Calculated properties

According to r2SCAN, AlAs (aluminum arsenide) (F-43m, No. 216) (under (111)[1-10] shear, all other stress components relaxed) has a Cauchy shear stress τ under 1.4% shear deformation of 0.51 GPa, a Cauchy shear stress τ under 3.5% shear deformation of 1.27 GPa, a Cauchy shear stress τ under 7% shear deformation of 2.48 GPa, a Cauchy shear stress τ under 10.5% shear deformation of 3.60 GPa, a Cauchy shear stress τ under 14% shear deformation of 4.60 GPa and a Cauchy shear stress τ under 17.5% shear deformation of 5.45 GPa.
At the PBEsol level, an ordered alloy with Sn on 1 of 16 Si sites in Si (silicon) (Fd-3m, No. 227) (neutral Si₁₅Sn supercell, space group F-43m, (111)[11-2] shear, all other stress components relaxed) shows a Cauchy shear stress τ under 21% shear deformation of 5.58 GPa, a Cauchy shear stress τ under 24.5% shear deformation of 5.82 GPa, a Cauchy shear stress τ under 28% shear deformation of 5.93 GPa, a Cauchy shear stress τ under 29.8% shear deformation of 5.85 GPa and a Cauchy shear stress τ under 31.5% shear deformation of 5.69 GPa.
According to r2SCAN, NiSi (nickel monosilicide) (Pnma, No. 62) (MnP-type, b < a < c, (010)[001] shear, all other stress components relaxed) (remark: not well converged with the k-mesh, so an early peak may not be real) has a Cauchy shear stress τ under 1.4% shear deformation of 1.68 GPa, a Cauchy shear stress τ under 3.5% shear deformation of 4.17 GPa, a Cauchy shear stress τ under 7% shear deformation of 7.96 GPa, a Cauchy shear stress τ under 8.8% shear deformation of 9.17 GPa, a Cauchy shear stress τ under 10.5% shear deformation of 9.79 GPa and a Cauchy shear stress τ under 11.2% shear deformation of 9.80 GPa.
According to r2SCAN, an ordered alloy with C on 1 of 8 N sites in AlN (P63mc) (wurtzite structure, neutral Al8N7C cell of symmetry Cm, in shear on (10-10) along [-12-10], other stresses relaxed) (remark: the cell distorts with no load, and only one orientation of that was followed) has a Cauchy shear stress τ under 1.4% shear deformation of 1.53 GPa, a Cauchy shear stress τ under 3.5% shear deformation of 3.85 GPa, a Cauchy shear stress τ under 7% shear deformation of 7.67 GPa, a Cauchy shear stress τ under 10.5% shear deformation of 11.2 GPa, a Cauchy shear stress τ under 14% shear deformation of 14.1 GPa and a Cauchy shear stress τ under 17.5% shear deformation of 16.2 GPa.
At the PBEsol level, SiC (silicon carbide) (P6₃mc, No. 186) (4H polytype, pure shear stress on the (10-10) plane in the [-12-10] direction) shows a Cauchy shear stress τ under 1.4% shear deformation of 2.68 GPa, a Cauchy shear stress τ under 3.5% shear deformation of 6.65 GPa, a Cauchy shear stress τ under 7% shear deformation of 13.1 GPa, a Cauchy shear stress τ under 10.5% shear deformation of 18.9 GPa, a Cauchy shear stress τ under 14% shear deformation of 24.1 GPa and a Cauchy shear stress τ under 17.5% shear deformation of 28.2 GPa.
At the PBEsol level, an ordered alloy with Sc on 1 of 2 Ga sites in GaN (gallium nitride) (P6₃mc, No. 186) (wurtzite-type, uncharged GaScN₂ cell with P3m1 symmetry, Sc ordered into full (0001) monolayers, shear plane (10-10), shear direction [-12-10], stress-free in all other components) shows a Cauchy shear stress τ under 19.2% shear deformation of 7.54 GPa and a Cauchy shear stress τ under 21% shear deformation of 7.26 GPa.
At the PBEsol level, Al (aluminum) (Fm-3m, No. 225) (under (110)[1-10] shear, all other stress components relaxed) shows a Cauchy shear stress τ under 1.4% shear deformation of 0.39 GPa, a Cauchy shear stress τ under 3.5% shear deformation of 0.98 GPa, a Cauchy shear stress τ under 7% shear deformation of 1.98 GPa, a Cauchy shear stress τ under 10.5% shear deformation of 2.93 GPa, a Cauchy shear stress τ under 14% shear deformation of 3.84 GPa and a Cauchy shear stress τ under 17.5% shear deformation of 4.81 GPa.
At the RPBE level, Pt (platinum) (Fm-3m, No. 225) (under (001)[110] shear, all other stress components relaxed) (remark: sensitive to the electronic smearing; past the first instability in r2SCAN) shows a Cauchy shear stress τ under 21% shear deformation of 3.87 GPa.
At the r2SCAN level, an ordered alloy with B on 1 of 8 Ga sites in GaAs (gallium arsenide) (F-43m, No. 216) (neutral Ga₇BAs₈ supercell, space group F-43m, (111)[11-2] shear, all other stress components relaxed) shows a Cauchy shear stress τ under 21% shear deformation of 5.89 GPa, a Cauchy shear stress τ under 24.5% shear deformation of 6.26 GPa, a Cauchy shear stress τ under 28% shear deformation of 6.48 GPa, a Cauchy shear stress τ under 31.5% shear deformation of 6.52 GPa, a Cauchy shear stress τ under 35% shear deformation of 6.47 GPa and a Cauchy shear stress τ under 38.5% shear deformation of 6.43 GPa.
At the RPBE level, Si3N4 (P63/m) (β-Si3N4-type structure, in shear on (10-10) along [-12-10], other stresses relaxed) (remark: past the peak, where the crystal may have given way) shows a Cauchy shear stress τ under 26.2% shear deformation of 20.3 GPa.
At the RPBE level, MgO (magnesium oxide) (Fm-3m, No. 225) (under (111)[1-10] shear, all other stress components relaxed) (remark: past the first instability in r2SCAN) shows a Cauchy shear stress τ under 17.5% shear deformation of 12.5 GPa, a Cauchy shear stress τ under 21% shear deformation of 13.5 GPa, a Cauchy shear stress τ under 24.5% shear deformation of 13.8 GPa, a Cauchy shear stress τ under 28% shear deformation of 13.7 GPa and a Cauchy shear stress τ under 31.5% shear deformation of 13.1 GPa.